Calculated properties

## PtPd4Cu4 [I4/mmm]
r2SCAN+SOC results
electronic density of states near the Fermi level (within about 0.4 eV): 0.859 states/eV per atom

## Sr3In11 [C2/m], La substituting for Sr (12-fold site), 1 in 6
r2SCAN meta-GGA results
electronic density of states near the Fermi level (within about 0.4 eV): 0.351 states/eV per atom

## La2Y2PtCu3 [Pmm2]
HSE06 hybrid DFT results
electronic density of states near the Fermi level (within about 0.4 eV): 0.681 states/eV per atom
Hill shear modulus: 19.47 GPa
Young's modulus (Voigt–Reuss–Hill average): 52.94 GPa
highest zone-center phonon frequency of the computed cell: 151.6 cm^-1
VRH Poisson's ratio: 0.359
vL (polycrystal): 3.487 km/s

## Y2HfZrN4 [P2/m], neutral Zr antisite on the Hf site (Zr(Hf)), 32-atom supercell
HSE12s results
electronic density of states near the Fermi level (within about 0.4 eV): 0.196 states/eV per atom

## Ti5CN4 [I4/mmm]
HISS results
electronic density of states near the Fermi level (within about 0.4 eV): 0.304 states/eV per atom

## Mg3Sc9O2 [P-3m1], Ca dopant on a Mg site (Ca(Mg)) (site 2 of 2), 1/6 substitution
r2SCAN meta-GGA results
electronic density of states near the Fermi level (within about 0.4 eV): 0.996 states/eV per atom

## Ca3Mg4Ge4 [C2/m], neutral Mg vacancy (V(Mg)), 33-atom supercell
DFT-LDA results
electronic density of states near the Fermi level (within about 0.4 eV): 0.243 states/eV per atom

## NbRhP [Pnma], neutral O interstitial, 24-atom cell
optPBE-vdW results
electronic density of states near the Fermi level (within about 0.4 eV): 0.557 states/eV per atom

## La5Ge2Te [Fmmm], neutral Ge vacancy (V(Ge)), 32-atom supercell
DFT (PBEsol) results
electronic density of states near the Fermi level (within about 0.4 eV): 1.203 states/eV per atom

## La5Rh2Ge [Fmmm], Ga dopant on a Ge site (Ga(Ge)), 1/4 substitution
r2SCAN+SOC results
electronic density of states near the Fermi level (within about 0.4 eV): 0.876 states/eV per atom

## Ti3SiC [Pnma]
r2SCAN+D3(BJ)-ATM results
electronic density of states near the Fermi level (within about 0.4 eV): 0.568 states/eV per atom

## SrZn2 [P6/mmm], Ag dopant on a Zn site (Ag(Zn)), 1/24 substitution
WC results
electronic density of states near the Fermi level (within about 0.4 eV): 0.672 states/eV per atom

## Nb3Mo13 [Pm-3m], Re dopant on a Mo site (Re(Mo)) (site 3 of 4), 1/26 substitution
DFT (PBEsol) results
electronic density of states near the Fermi level (within about 0.4 eV): 0.510 states/eV per atom

## Sc4Ir2In [R-3m], neutral Sc vacancy (10-fold site), 49-atom cell
HSE06 hybrid DFT results
electronic density of states near the Fermi level (within about 0.4 eV): 0.464 states/eV per atom

## Ca3Pt4Ga4 [I-42m], Hg dopant on a Ga site (Hg(Ga)), 1/12 substitution
DFT (PBEsol) results
electronic density of states near the Fermi level (within about 0.4 eV): 0.368 states/eV per atom

## TiMnS4 [P2/m], As dopant on a S site (As(S)) (next to 1 Mn and 2 Ti), 1/24 substitution
r2SCAN+rVV10 results
electronic density of states near the Fermi level (within about 0.4 eV): 0.241 states/eV per atom
spin polarization around the Fermi energy: 29.40 %
net spin magnetic moment per cell: 17.1 μB
largest on-site spin moment: 3.047 μB

## Sn5Ge7 [P2], neutral Ge vacancy (V(Ge)) (site 1 of 4), 24-atom supercell
HSE06 hybrid DFT results
electronic density of states near the Fermi level (within about 0.4 eV): 0.211 states/eV per atom

## Ta3NbV2C3 [Cm], neutral Ta vacancy (Vac(Ta)) (site 3 of 3), 27-atom supercell
HSE06 hybrid DFT results
electronic density of states near the Fermi level (within about 0.4 eV): 0.344 states/eV per atom

## Hf5Se4 [I4/m]
BEEF-vdW results
electronic density of states near the Fermi level (within about 0.4 eV): 0.508 states/eV per atom

## Ag3Au5Al6 [Amm2]
mBEEF results
electronic density of states near the Fermi level (within about 0.4 eV): 0.201 states/eV per atom

## Hf6MnZn5 [Immm]
r2SCAN meta-GGA results
electronic density of states near the Fermi level (within about 0.4 eV): 0.424 states/eV per atom

## B2 PdCu [Pm-3m]
r2SCAN meta-GGA results
electronic density of states near the Fermi level (within about 0.4 eV): 1.058 states/eV per atom

## AgPdZnSi2 [C2]
HSE12 results
electronic density of states near the Fermi level (within about 0.4 eV): 0.206 states/eV per atom

## CaMgY2 [P4mm], W dopant on a Ca site (W(Ca)), 1/8 substitution
HSE06 hybrid DFT results
electronic density of states near the Fermi level (within about 0.4 eV): 0.916 states/eV per atom